Computed values

compound, symmetry, system, theory, E_ads(H2O) on a metal or metalloid ion [eV], E_ads(NH3) on a metal or metalloid ion [eV], relative energy of adsorption ΔEad(H2O) − ΔEad(NH3) at a surface metal or metalloid ion [eV]
Sc3IrV4O16, "C2/m, no. 12", "(311) surface plane, on: cation", r2SCAN+U, -1.58, -2.49, 0.91
Dy2Mn3Sb3O14, "C2/m, no. 12", (100) surface plane, r2SCAN+U, -0.90, -0.86, -0.04
Bi14Mo5O36, "C2, no. 5", (100) surface plane, r²SCAN, -0.63, -0.65, 0.02
scheelite-type AgReO4, -, "(112) surface plane, on: cation", r²SCAN, -0.71, -0.88, 0.16